First-principles data

When a neutral strontium vacancy defect in rhombohedral Sr2Au6Zn3 (space group No. 167) (pure-element reservoirs, 44-atom supercell) is calculated with vdW-DF-C09 (remark: doubtful: it includes the strain energy of another functional's geometry), the formation energy is 5.0 eV.
When orthorhombic Ni5Si2 (space group No. 66) is calculated with r2SCAN+rVV10, the formation energy is -0.4 eV/atom. When Ni5Si2 (P321) is measured, the formation enthalpy is -302 kJ/mol (298 K).
We ran PBEsol+DMFT on neutral copper at an interstitial site in monoclinic Li2ScMnS4 (space group No. 10) (cell size N_atoms = 32) and found that its largest lasting moment of a d shell in the paramagnet is 4.286 μB and its largest instantaneous moment of a d shell is 4.361 μB.
When trigonal SrMg2H6(10-11) (space group No. 162) (film 10.0 angstroms in thickness) is calculated with DFT-HSE06, the surface energy is 0.4 J/m2.
We ran DFT-HSE06 on a neutral tellurium-on-tin antisite (site 1 of 2) in orthorhombic PbSn3Te4 (space group No. 65) (pure-element reservoirs, 32-atom supercell) (remark: doubtful: it includes the strain energy of another functional's geometry) and found that its formation energy is 1.8 eV.
We ran SOGGA on the (100) surface of Ta4AlSi (space group I422) (6.2 Å film) and found that its theoretical band gap is 0.0 eV.
When orthorhombic CaMg3O4 (space group No. 47) is calculated with DFT-r2SCAN, the lattice constant a is 3.067 Å, the lattice constant b is 4.426 Å and the lattice constant c is 6.198 Å.
When monoclinic Zr2NiCu(010) (space group No. 11) (film 8.3 angstroms in thickness) is calculated with mBEEF, the work function is 3.8 eV.
When a neutral zinc vacancy defect in hexagonal La5ZnPb3 (space group No. 193) (pure-element reservoirs, 36-atom supercell) is calculated with DFT-HSE06 (remark: doubtful: it includes the strain energy of another functional's geometry), the formation energy is 0.3 eV.
We ran DFT-HSE06 on orthorhombic Mg2CdS2Se(010) (space group No. 36) (film 10.7 angstroms in thickness) and found that its surface energy is 0.5 J/m2.
When cubic MoCr4Ir (space group No. 216) is calculated with DFT (LDA), the density of states within about 0.4 eV of the Fermi level is 0.987 states/eV per atom.
We ran EV93 on tetragonal PdZnIn4(101) (space group No. 123) (film 11.1 angstroms in thickness) and found that its theoretical band gap is 0.0 eV.
We ran DFT-PBEsol on cubic PdAgZn2 (space group No. 225) and found that its bulk modulus is 141 GPa.
When a gallium substitutional on vanadium in A15 V3Au (site fraction 1/24) is calculated with DFT-PBEsol, the substitution energy is -0.3 eV.
When a sulfur substitutional on bromine (next to 2 Ca) in monoclinic Rb2CaBr4 (space group No. 12) (site fraction 1/20) is calculated with DFT-HSE06 (remark: doubtful: two programs disagree under PBEsol), the largest spin moment on one atom is 0.764 μB.
We ran DFT-PBEsol on a lithium substitutional on chromium in C15 TaCr2 (x_Li = 25%) and found that its density of states within about 0.4 eV of the Fermi level is 0.906 states/eV per atom.